DFT results

ordered Ga0.75Al0.25N [P3m1, no. 156], C_N (site 3 of 4), substitution level 1/16; DFT (PBEsol) (remark: doubtful); cell spin magnetic moment 0.419 Bohr magnetons; maximum atom-resolved spin moment 0.082 Bohr magnetons
Sc2InGa2N5 (scandium indium gallium nitride) [R3m, no. 160]; DFT-LDA; calculated widest gap in the density of states around E_F 1.403 eV; calculated occupied-unoccupied gap 1.403 eV
HfSnWGeO8 [Imm2]; vdW-DF-cx; density of electronic states g(E) within roughly 0.4 eV on either side of the Fermi level 0.232 states/eV per atom; mixing energy relative to HfSn2GeO8 and HfW2GeO8 in the Immm structure -0.799 meV/atom
alpha-gold monoselenide, S_Se (site 1 of 2), substitution level 1/12; rVV10; density of electronic states g(E) within roughly 0.4 eV on either side of the Fermi level 0.195 states/eV per atom
Hf4N3 (hafnium nitride) [I4/mmm, no. 139], (100) slab, 9.0 Å thick; r2SCAN meta-GGA; mean nearest-neighbour distance 2.200 Å; slab thickness between the outermost nuclei 6.976 Å; smallest interatomic separation 2.140 Å
ordered Cd0.25Zn0.75O [Pm, no. 6]; r2SCAN meta-GGA; volume per atom 12.9 Å3/atom
KO3Br(11-20) surface [R3m, no. 160], 9.1 Å thick; HSE06 hybrid DFT; ionization potential (IP) 7.53 eV
CaZnO2 (calcium zinc oxide) [R-3m, no. 166], (11-20) slab, 6.4 Å thick; DFT (PBEsol); surface energy per unit area 1.25 J m-2
wurtzite mercury telluride(10-10) surface [P63mc, no. 186], 8.0 Å thick; revPBE; EA 4.03 eV; vs experiment: HgTe (F-43m): electron affinity = 5.5 eV
B2 ruthenium aluminide(110) surface, 6.4 Å thick; DFT-LDA; density of electronic states g(E) within roughly 0.2 eV on either side of the Fermi level 1.000 states/eV per atom
InAl2N3 [P3m1], Ga substituting for Al (site 2 of 4), 1 in 12; HSE06@PBE; calculated widest gap in the density of states around E_F 1.717 eV; calculated occupied-unoccupied gap 1.717 eV
PdCdHgAl intermetallic [Pm, no. 6]; MACE-MPA-0 (machine-learned potential); B_0 53 GPa
anatase hafnium oxide(110) surface [I41/amd, no. 141], 4.2 Å thick; HSE06@PBE; ionization potential (IP) 6.57 eV
Ti2MoWGe4Si4 [C2]; DFT (PBE) (remark: doubtful: it includes the strain energy of another functional's geometry); mixing energy relative to TiMoGe2Si2 and TiWGe2Si2 in the C2 structure -0.249 meV/atom
TaTiO4 [Cmmm], (010) surface, 3.4 Å film; DFT (PBE); ionization potential (IP) 5.53 eV
ordered Si0.5Ge0.5(001) surface [C2/c, no. 15], H-terminated 4.8 Å slab; DFT-LDA; EA 3.00 eV